Calculated properties

formula, space group, functional, result, expt.
Rb2Mg3O4, C2/c, r2SCAN shifted to the HSE06 gap, RI (long-wavelength limit) 1.67; optical permittivity ε_opt 2.79; real refractive index (589 nm) 1.69; Δn (long-wavelength limit) 0.013; Δn(589 nm) 0.014; Abbe number 40, -
KMnPuBr6, P-31c, r2SCAN+U+rVV10 shifted to the HSE06 gap, RI (long-wavelength limit) 1.73; optical permittivity ε_opt 2.99; real refractive index (589 nm) 1.76; Δn (long-wavelength limit) 0.036; Δn(589 nm) 0.041; Abbe number 41, -
Ba4Sm2Cu2O9, P-4n2, r2SCAN shifted to the HSE06 gap, RI (long-wavelength limit) 2.04; optical permittivity ε_opt 4.18; real refractive index (589 nm) 2.12; Δn (long-wavelength limit) 0.246; Δn(589 nm) 0.358; Abbe number 16, -
K3Mg2F7, I4/mmm, r2SCAN shifted to the HSE06 gap, RI (long-wavelength limit) 1.40; optical permittivity ε_opt 1.96; real refractive index (589 nm) 1.41; Δn (long-wavelength limit) 0.000; Δn(589 nm) 0.000; Abbe number 120, -
CaIn2S4, P4122, r2SCAN shifted to the HSE06 gap, RI (long-wavelength limit) 2.42; optical permittivity ε_opt 5.84; real refractive index (589 nm) 2.67; Δn (long-wavelength limit) 0.007; Δn(589 nm) 0.033; direct optical absorption onset E_onset at 1 μm⁻¹ 2.00 eV, -
C17H14ClN3O4, C2/c, r2SCAN+rVV10 shifted to the HSE06 gap, RI (long-wavelength limit) 1.84; optical permittivity ε_opt 3.39; real refractive index (589 nm) 1.91; Δn (long-wavelength limit) 0.492; Δn(589 nm) 0.585; Abbe number 15, -
lithium magnesium phosphate, Pnma, r2SCAN shifted to the HSE06 gap, RI (long-wavelength limit) 1.60; optical permittivity ε_opt 2.56; real refractive index (589 nm) 1.61; Δn (long-wavelength limit) 0.023; Δn(589 nm) 0.023; Abbe number 89, -
K2PtTe2, Immm, r2SCAN+rVV10 shifted to the HSE06 gap, RI (long-wavelength limit) 2.57; optical permittivity ε_opt 6.62; real refractive index (589 nm) 2.99; Δn (long-wavelength limit) 0.856; Δn(589 nm) 1.351; direct optical absorption onset E_onset at 1 μm⁻¹ 2.46 eV, -
stannous oxide, I4/m, r2SCAN+rVV10 shifted to the HSE06 gap, RI (long-wavelength limit) 2.41; optical permittivity ε_opt 5.83; real refractive index (589 nm) 2.62; Δn (long-wavelength limit) 0.208; Δn(589 nm) 0.430; direct optical absorption onset E_onset at 1 μm⁻¹ 1.86 eV, SnO (P4/nmm): refractive index 2.78 (at 589 nm)
Ba2LaAg5Se6, C2/m, r2SCAN+rVV10 shifted to the HSE06 gap, RI (long-wavelength limit) 2.65; optical permittivity ε_opt 7.02; real refractive index (589 nm) 2.95; Δn (long-wavelength limit) 0.089; Δn(589 nm) 0.075; direct optical absorption onset E_onset at 1 μm⁻¹ 2.26 eV, -
PbReO4I, Pmn21, r2SCAN shifted to the HSE06 gap, RI (long-wavelength limit) 2.27; optical permittivity ε_opt 5.14; real refractive index (589 nm) 2.39; Δn (long-wavelength limit) 0.152; Δn(589 nm) 0.218; Abbe number 12, -
G-lanthanum disilicate, -, r2SCAN shifted to the HSE06 gap, RI (long-wavelength limit) 1.74; optical permittivity ε_opt 3.04; real refractive index (589 nm) 1.76; Δn (long-wavelength limit) 0.005; Δn(589 nm) 0.005; Abbe number 59, "La2Si2O7 (phase not stated): refractive index 1.752 (at 589 nm, least principal value)"
KAlSiO4, P31c, r2SCAN shifted to the HSE06 gap, RI (long-wavelength limit) 1.52; optical permittivity ε_opt 2.31; real refractive index (589 nm) 1.53; Δn (long-wavelength limit) 0.004; Δn(589 nm) 0.003; Abbe number 78, "KAlSiO4 (kalsilite, P63): refractive index 1.542 (at 589 nm), size of the birefringence 0.005 (at 589 nm)"
C4H2CoN2O5S, P21, r2SCAN+rVV10 shifted to the HSE06 gap, RI (long-wavelength limit) 1.87; optical permittivity ε_opt 3.48; real refractive index (589 nm) 1.93; Δn (long-wavelength limit) 0.203; Δn(589 nm) 0.249; Abbe number 17, -
CsBiZn2Br8, R-3, r2SCAN+rVV10 shifted to the HSE06 gap, RI (long-wavelength limit) 2.03; optical permittivity ε_opt 4.12; real refractive index (589 nm) 2.11; Δn (long-wavelength limit) 0.010; Δn(589 nm) 0.014; Abbe number 16, -
TlCa2BiCl8, P2/m, r2SCAN+rVV10 shifted to the HSE06 gap, RI (long-wavelength limit) 1.88; optical permittivity ε_opt 3.52; real refractive index (589 nm) 1.93; Δn (long-wavelength limit) 0.016; Δn(589 nm) 0.013; Abbe number 23, -
ZnVP2O7, P-1, r2SCAN+U shifted to the HSE06 gap, RI (long-wavelength limit) 1.72; optical permittivity ε_opt 2.96; real refractive index (589 nm) 1.74; Δn (long-wavelength limit) 0.043; Δn(589 nm) 0.047; Abbe number 57, -
Cd3Tl2Sb3, C2/m, r2SCAN+rVV10 shifted to the HSE06 gap, RI (long-wavelength limit) 5.03; optical permittivity ε_opt 25.3; real refractive index (589 nm) 5.04; Δn (long-wavelength limit) 0.604; Δn(589 nm) 0.568; direct optical absorption onset E_onset at 1 μm⁻¹ 0.64 eV, -
AcAu3Sc4O12, Im-3, r2SCAN shifted to the HSE06 gap, RI (long-wavelength limit) 2.26; optical permittivity ε_opt 5.11; real refractive index (589 nm) 2.34; Abbe number 21; direct optical absorption onset E_onset at 1 μm⁻¹ 3.54 eV; calculated excess of the optical onset over the energy gap 0.19 eV, -
C10H26IKN2O6, P-1, r2SCAN+rVV10 shifted to the HSE06 gap, RI (long-wavelength limit) 1.62; optical permittivity ε_opt 2.62; real refractive index (589 nm) 1.64; Δn (long-wavelength limit) 0.085; Δn(589 nm) 0.090; Abbe number 46, -
Zr2Ni2InBi, I-42d, r2SCAN shifted to the HSE06 gap with spin–orbit coupling, RI (long-wavelength limit) 4.73; optical permittivity ε_opt 22.4; real refractive index (589 nm) 4.60; Δn (long-wavelength limit) 0.004; Δn(589 nm) 0.050; direct optical absorption onset E_onset at 1 μm⁻¹ 0.70 eV, -
LiTi3O6, Cm, r2SCAN+U shifted to the HSE06 gap, RI (long-wavelength limit) 2.33; optical permittivity ε_opt 5.42; real refractive index (589 nm) 2.39; Δn (long-wavelength limit) 0.342; Δn(589 nm) 0.445; direct optical absorption onset E_onset at 1 μm⁻¹ 1.55 eV, -
TlCuMnCl6, C2, r2SCAN+U+rVV10 shifted to the HSE06 gap, RI (long-wavelength limit) 2.24; optical permittivity ε_opt 5.03; real refractive index (589 nm) 1.94; Δn (long-wavelength limit) 0.394; Δn(589 nm) 0.553; direct optical absorption onset E_onset at 1 μm⁻¹ 1.36 eV, -
Pb2Pt3O8, C2/m, r2SCAN+rVV10 shifted to the HSE06 gap, RI (long-wavelength limit) 2.55; optical permittivity ε_opt 6.51; real refractive index (589 nm) 2.82; Δn (long-wavelength limit) 0.176; Δn(589 nm) 0.269; direct optical absorption onset E_onset at 1 μm⁻¹ 2.42 eV, -
SrYb(OH)2Cl2, P3m1, r2SCAN shifted to the HSE06 gap, RI (long-wavelength limit) 1.74; optical permittivity ε_opt 3.02; real refractive index (589 nm) 1.81; Δn (long-wavelength limit) 0.008; Δn(589 nm) 0.010; direct optical absorption onset E_onset at 1 μm⁻¹ 2.43 eV, -
Rb2MgPu3O12, R-3m, r2SCAN shifted to the HSE06 gap, RI (long-wavelength limit) 2.11; optical permittivity ε_opt 4.44; real refractive index (589 nm) 2.26; Δn (long-wavelength limit) 0.148; Δn(589 nm) 0.298; direct optical absorption onset E_onset at 1 μm⁻¹ 2.69 eV, -
Zn2PaBr8, C2/m, r2SCAN+rVV10 shifted to the HSE06 gap, RI (long-wavelength limit) 1.74; optical permittivity ε_opt 3.03; real refractive index (589 nm) 1.77; Δn (long-wavelength limit) 0.070; Δn(589 nm) 0.076; Abbe number 37, -
HfTcFeSb, F-43m, r2SCAN shifted to the HSE06 gap, RI (long-wavelength limit) 4.61; optical permittivity ε_opt 21.3; real refractive index (589 nm) 5.81; direct optical absorption onset E_onset at 1 μm⁻¹ 1.23 eV; calculated excess of the optical onset over the energy gap 0.01 eV; direct optical absorption onset E_onset at 10 μm⁻¹ 1.83 eV, -
BaSi2TeO8, C2/m, r2SCAN shifted to the HSE06 gap, RI (long-wavelength limit) 1.70; optical permittivity ε_opt 2.90; real refractive index (589 nm) 1.72; Δn (long-wavelength limit) 0.064; Δn(589 nm) 0.073; Abbe number 47, -
ErAsTe, Pnma, r2SCAN shifted to the HSE06 gap, RI (long-wavelength limit) 4.16; optical permittivity ε_opt 17.3; real refractive index (589 nm) 4.51; Δn (long-wavelength limit) 0.611; Δn(589 nm) 1.127; direct optical absorption onset E_onset at 1 μm⁻¹ 0.63 eV, -
CsBaErO3, Cmcm, r2SCAN shifted to the HSE06 gap, RI (long-wavelength limit) 1.85; optical permittivity ε_opt 3.42; real refractive index (589 nm) 1.89; Δn (long-wavelength limit) 0.039; Δn(589 nm) 0.042; Abbe number 34, -
Na4CaSi2Te6, C2, r2SCAN+rVV10 shifted to the HSE06 gap, RI (long-wavelength limit) 2.45; optical permittivity ε_opt 6.02; real refractive index (589 nm) 2.66; Δn (long-wavelength limit) 0.199; Δn(589 nm) 0.253; direct optical absorption onset E_onset at 1 μm⁻¹ 2.99 eV, -